Calculated properties

[DFT (r2SCAN)] 3C-carborundum (F4̄3m), substitutional Cu on the Si site (Cu(Si)), q = -1, spin state 2S = 2 (remark: rough, as its electronic state depends on the k-points; sensitive to a small gap between the defect's levels): stretching force constant between Cu and C (the nearest C) = 6.9 eV/Å², stretching force constant between Cu and C (the 2nd to 4th nearest C) = 4.2 eV/Å²
[r2SCAN molecular dynamics] m-HfO₂(1̄11), bare before treatment, with S on O sites at 3.1 nm⁻², recoil ejection of S from the surface, one trajectory with 7.964 eV imparted along the outward normal to the topmost atom, S, held to the surface by 2 S-Hf bonds, 1.31 nm² surface cell at 0 K: kinetic energy of the S along the normal (at 95.75 fs) = 0.82 eV
[harmonic transition-state theory on optB88-vdW//rev-vdW-DF2] decomposition of adsorbed Al(CH₃)₃ to adsorbed Al(CH₃)₂ and adsorbed CH₃ on Mo(321) with 6.3 preadsorbed Br atoms per nm², cell cross-section 1.11 nm^2 (remark: the same calculation in rev-vdW-DF2 missed its lab check on clean surfaces' barriers; may be too fast, as any rise to the separated fragments isn't counted): log10 of the reaction probability per collision from the gas (300 °C, if the layer doesn't block it) = -4.4
[DFT (PBEsol)] substitutional Cu–V_Al pair diffusion along the Σ3 (111)[11̄0] symmetric tilt grain boundary in CsCl-type RhAl (remark: not checked against measurements): segregation energy from the same defect in bulk RhAl (negative if bound) = -0.92 eV